Computed values

crystal; symmetry; functional; energy of formation [eV/atom]
CaNi2(P2O7)2; #1; r2SCAN+U; -2.21